DFT results

RbCuS [Cmcm]
functional: MS-PBEl
total-energy difference E − E_I4/mmm: -23.67 meV/atom